Calculations on RuFe2AlC (space group P4/mmm) with MACE-MPA-0 (machine-learned potential) yield an incompressibility of 182 GPa.